Computed values

Compound  Symmetry  Method  E_form [eV/atom]
Be2Mg2STe3  Pmm2  PET-MAD-S 1.6 (machine-learned potential)  -0.84